Calculated properties

Nb1 Ru6 Si4 W1 (I4/mmm, No. 139), -1% uniaxial strain along [001] | r2SCAN | cell volume per atom 13 Å³/atom
HfMn2Pt9 (P-3m1) | r2SCAN | transverse sound velocity v_t of the polycrystalline aggregate 2.268 km/s | elastic Debye temperature θ_D 304.2 K